First-principles data

compound & space group & case & functional & remark & formation energy [eV] \\
\hline
iron cobalt hafnium silicide FeCoHfSi$_2$ & I$\bar{4}$m2 & neutral silicon antisite on the cobalt site, 25-atom supercell, referenced to the pure elements & LDA & doubtful: it includes the strain energy of another functional's geometry & 1.67 \\
Y4Ni2InSn4 & P-1 & neutral Sn vacancy (3-fold site), 33-atom cell, from the pure elements & SOGGA11 & doubtful: it includes the strain energy of another functional's geometry & 2.51 \\